First-principles data

compound; symmetry; system; theory; remark; result
monoclinic Ba2TiO4; -; Fe substituting for Ti, sublattice concentration 1/4; PBEsol+U; -; "total spin magnetic moment of the cell 4 μ_B; largest on-site spin moment 3.334 μ_B"
cotunnite HfO2; -; Co substituting for Hf, x_Co = 12.5%; HLE17; -; "total spin magnetic moment of the cell 4.989 μ_B; largest on-site spin moment 2.924 μ_B"
beta-Lu2Si2O7; -; Hf substituting for Lu, sublattice concentration 1/6; MS0; -; total spin magnetic moment of the cell 1 μ_B
wurtzite ZnSe; P6_3mc, #186; Sn substituting for Se, sublattice concentration 1/18; optPBE-vdW; doubtful: the moment doesn't fit the electron count, so bands are partly filled on this k-mesh; "total spin magnetic moment of the cell 1.784 μ_B; largest on-site spin moment 0.430 μ_B"